First-principles data

Crystal  Space group  Case  Method  Remark  Result  observed
La2PbHfO6  R-3  -  PBE+U  -  lowest q = 0 optical phonon frequency ν$_{opt}$ (minus sign if imaginary) 72.49 1/cm  -
Al$_2$Ga$_3$InN$_6$  P$\bar{4}$m2, #115  (110) biaxial strain, ε = -2.25%  DFT (PBE)  -  lowest q = 0 optical phonon frequency ν$_{opt}$ (minus sign if imaginary) 92.24 1/cm  -
AlPbS$_2$F  P4/mmm, #123  sheared by +4.5% between the [001] and [100] axes  DFT (PBEsol)  doubtful  lowest q = 0 optical phonon frequency ν$_{opt}$ (minus sign if imaginary) -46.71 1/cm  -
rutile-type cobalt(II) fluoride  -  -  SevenNet-l3i5 (machine-learned potential)  -  lowest q = 0 optical phonon frequency ν$_{opt}$ (minus sign if imaginary) 57.49 1/cm  -
GeSi$_2$  C2/m, #12  (001) biaxial strain, ε = +1.5%  GFN1-xTB (tight binding)  -  lowest q = 0 optical phonon frequency ν$_{opt}$ (minus sign if imaginary) 89.11 1/cm  -
CdZnAsBr  R3m  -  PBEsol+D3  -  lowest q = 0 optical phonon frequency ν$_{opt}$ (minus sign if imaginary) 45.54 1/cm  -
Ge3Si  C2/m  -0.8% biaxial strain in the (100) plane  Tersoff (force field)  -  lowest q = 0 optical phonon frequency ν$_{opt}$ (minus sign if imaginary) 162.9 1/cm  -
SnY$_2$NiS$_6$  P$\bar{6}$m2, #187  -  PET-OMat-S (machine-learned potential)  -  lowest q = 0 optical phonon frequency ν$_{opt}$ (minus sign if imaginary) -70.84 1/cm  -
zinc-blende ZnS  F$\bar{4}$3m, #216  -1.6% strain applied along the [110] axis  DFT (PBE)  -  lowest q = 0 optical phonon frequency ν$_{opt}$ (minus sign if imaginary) 262.1 1/cm; orientationally averaged electronic relative permittivity ε$_r$,∞ 6.001; static refractive index n(0) averaged over directions 2.450  unstrained ZnS (zincblende, F-43m): electronic permittivity = 5.07; unstrained ZnS (β, cubic, F-43m): refractive index = 2.368 (single crystal, at 589 nm)
NiIr$_2$Pd$_3$Si$_3$  Pm, #6  -  SevenNet-l3i5 (machine-learned potential)  -  lowest q = 0 optical phonon frequency ν$_{opt}$ (minus sign if imaginary) 68.72 1/cm  -
TaNbC$_2$  P4/mmm, #123  -  DFT (PBEsol)  -  lowest q = 0 optical phonon frequency ν$_{opt}$ (minus sign if imaginary) 181.6 1/cm  -
silica (SiO$_2$)  I4$_1$/amd, #141  -  SevenNet-0+D3(BJ) (machine-learned potential)  -  lowest q = 0 optical phonon frequency ν$_{opt}$ (minus sign if imaginary) 306.0 1/cm  -
Ag$_2$TaTi  P4/mmm, #123  -  EAM (force field)  doubtful: it relaxed to a cell whose proportions differ from the given one's by over 8%  lowest q = 0 optical phonon frequency ν$_{opt}$ (minus sign if imaginary) 68.96 1/cm  -
D019 Ti3Ga  P63/mmc  +1.5% uniaxial strain along [11-20], other dimensions held  r2SCAN meta-GGA  -  lowest q = 0 optical phonon frequency ν$_{opt}$ (minus sign if imaginary) 138.9 1/cm  -
Fe$_3$Pt  P4/mmm, #123  -  DFT (PBEsol)  -  lowest q = 0 optical phonon frequency ν$_{opt}$ (minus sign if imaginary) 139.6 1/cm  -
ReSrH$_9$  P6$_3$/mmc, #194  -  DFT (PBE)  -  lowest q = 0 optical phonon frequency ν$_{opt}$ (minus sign if imaginary) 50.65 1/cm; orientationally averaged electronic relative permittivity ε$_r$,∞ 3.915  -